DFT results

According to LDA, AlPOTe2Se (P1) (remark: doubtful: it includes the strain energy of another functional's geometry) has an energy of mixing from AlPOSe3 and AlPOTe3 in the P1 structure of 8.838 meV/atom.